Calculated properties

Within r2SCAN, orthorhombic C1 Nd2 O5 in Cmcm, #63 is found to have a heat of formation of -2.98 eV atom⁻¹.
Within PBE, tetragonal Ba1 Ga2 Sc2 in I4/mmm, #139 is found to have a heat of formation of -0.30 eV atom⁻¹.